DFT results

compound & functional & theoretical energy gap at the CAM-B3LYP level [eV] & experimental value \\
\hline
griceite (LiF) & CAM-B3LYP & 15.08 & band gap 13.6 eV (NaCl structure) \\